crystal	space group	functional	remark	result	experiment
Li4Mn2Sb3	Cmc21	DFT (r2SCAN)	-	calculated E$_{gap}$ 0.00 eV	-
FeHfTa$_{4}$O$_{13}$	Cm	DFT (PBE)	-	magnetization M 0.21 μ_B/atom	-
Cu4O3	I41/amd	DFT (r2SCAN)	-	volumetric mass density 6.06 g/cm3; energy above the convex hull of competing phases 4 meV/atom; cohesive energy per atom 4.09 eV/atom	density 6.04 g/cm³ (paramelaconite, tetragonal)
Li$_{2}$V$_{5}$F$_{12}$	P2	DFT (PBE)	-	maximum local magnetic moment 2.25 Bohr magnetons; saturation magnetization 0.48 T; energetic preference for ferromagnetism over the lowest-lying alternative ordering -69 meV per magnetic atom	-
Cs2CoO3	C2/m	DFT (r2SCAN)	-	maximum local magnetic moment 2.72 Bohr magnetons; saturation magnetization 0.00 T; energetic preference for ferromagnetism over the lowest-lying alternative ordering -122 meV per magnetic atom	-
CuMn$_{2}$O$_{5}$(OH)	Pmn2$_{1}$	DFT (r2SCAN)	-	volumetric mass density 5.27 g/cm3; energy above the convex hull of competing phases 35 meV/atom; cohesive energy per atom 4.46 eV/atom	-
Be4Ni4Tm	I4/mmm, #139	DFT (PBE)	4f levels left out	calculated E$_{gap}$ 0.00 eV	-
rock-salt zirconium monosulfide	-	DFT (PBE)	-	formation enthalpy -1.39 eV/atom	-